crystal & symmetry & case & method & remark & result \\
\hline
rhombohedral NiAgAl2 & R-3m & (11-20) surface, 5.6 Å film & DFT-PBEsol & - & N(E) within ~0.2 eV of EF 0.545 states/eV per atom \\
orthorhombic SnGe & Fmmm & (100) surface, 5.5 Å film & r2SCAN+SOC & doubtful & N(E) within ~0.2 eV of EF 0.429 states/eV per atom \\
trigonal Au3Mg2 & P-3m1 & - & DFT-PBEsol & - & N(E) within ~0.2 eV of EF 0.342 states/eV per atom \\
LiMnAs & P4/nmm & (100) surface, 7.6 Å film & DFT-PBE & not the ground state & N(E) within ~0.2 eV of EF 0.501 states/eV per atom; spin polarization ratio near the Fermi energy -0.60 %; highest spin magnetic moment among all atomic sites 2.947 μB \\
tetragonal PtCoAl & I4mm & (100) surface, 4.1 Å film & DFT (LDA) & - & N(E) within ~0.2 eV of EF 1.126 states/eV per atom; spin polarization ratio near the Fermi energy -54.57 %; highest spin magnetic moment among all atomic sites 1.715 μB \\
FeB & - & (001)-oriented film, about 8 Å thick & DFT-r2SCAN & - & N(E) within ~0.2 eV of EF 0.435 states/eV per atom; spin polarization ratio near the Fermi energy -41.29 %; highest spin magnetic moment among all atomic sites 2.446 μB \\
WMo3N2 & Imm2 & (100) surface, 4.2 Å film & DFT-PBEsol & - & N(E) within ~0.2 eV of EF 0.915 states/eV per atom \\
hexagonal BaSi2 & P6/mmm & - & DFT-PBEsol & - & N(E) within ~0.2 eV of EF 0.573 states/eV per atom \\